Calculated properties

MoO3-II (P21/m, monoclinic), substitutional nitrogen impurity at the oxygen site (NO) (2-fold site), dopant: N, 8.33% / rev-vdW-DF2 / total magnetic moment per cell: 1 Bohr magnetons / maximum site-projected spin moment: 0.509 Bohr magnetons
Ni3CuAl4 (R-3m) / WC / N(E) within ~0.4 eV of E_F: 0.330 states/eV per atom